DFT results

SiH2Cl adsorbed on Si-terminated tetragonal MoSi2(112) precovered with 2.4 (CH3)3CN per nm² (1.65 nm² cell) was studied in rev-vdW-DF2, where its nearest-neighbour distance from adsorbate Si to surface Si equals 2.39 Å, its internal Si-H bond length of the adsorbate equals 1.49 Å and its internal Si-Cl bond length of the adsorbate equals 2.13 Å.
Within rev-vdW-DF2, the SiH₃SiH₂SiH₂ adsorbate on the Si termination of NiSi₂(111) with an existing PF₃ adlayer (1.7 PF₃ nm⁻²) (lateral cell area: 1.15 nm²) (remark: an adsorbed state may be short-lived) is found to have a nearest-neighbour distance from adsorbate Si to surface Si of 2.35 Å, a longest Si-H bond length in the adsorbate of 1.50 Å and a r(Si–Si) within the adsorbate of 2.35 Å.
SiI adsorbed on Si-terminated Mo3Si(110) precovered with 17.7 Si per nm² (1.35 nm² cell) was studied in rev-vdW-DF2 (remark: the surface itself rearranges; the search may have missed a lower arrangement of the layer), where its nearest-neighbour distance from adsorbate Si to surface Si equals 2.40 Å and its internal Si-I bond length of the adsorbate equals 2.49 Å.
SiH₃SiH₂SiH₂ adsorbed on Si-terminated IrSi(011) (axes b < a < c) precovered with 7.6 Si per nm² (lateral cell area: 1.57 nm²) was studied in rev-vdW-DF2, where its nearest-neighbour distance from adsorbate Si to surface Si equals 2.35 Å, its internal Si-H bond length of the adsorbate equals 1.50 Å and its r(Si–Si) within the adsorbate equals 2.36 Å.
SiH3SiHSiH3 adsorbed on Ni/Si-terminated NiSi(111) precovered with 8.6 CO per nm² (1.16 nm² cell) was studied in rev-vdW-DF2 (remark: the layer rearranges into a higher form than its reference, and a lower one may exist), where its nearest-neighbour distance from adsorbate Si to surface Si equals 2.39 Å, its longest Si-H bond length in the adsorbate equals 1.50 Å and its longest Si-Si bond length in the adsorbate equals 2.37 Å.
Within rev-vdW-DF2, SiCH3 adsorbed on Si-terminated HfSi(210) (axes b < c < a) is found to have a nearest-neighbour distance from adsorbate Si to surface Si of 2.35 Å, a shortest adsorbate-to-substrate Si–Hf bond distance of 2.73 Å, an internal C-H bond length of the adsorbate of 1.10 Å and an internal C-Si bond length of the adsorbate of 1.91 Å.